Computed values

Within SevenNet-0+D3(BJ) (machine-learned potential), Li2H6S3O [Cm] (remark: doubtful: the cell and its end members may not have kept one structure) is found to have an energy of mixing from LiH3O2 and LiH3S2 in the C2/m structure of 68.53 meV/atom.